Crystal	Space group	Functional	EPC constant λ	Proportion of the total e-ph coupling strength λ carried by the three lowest-lying branches [%]	Tc [K]	Anisotropic Tc [K]	McMillan Tc [K]	Allen–Dynes Tc [K]
Ti3C2N	Immm, No. 71	r2SCAN	0.38	23	0.53	0.57	0.62	0.62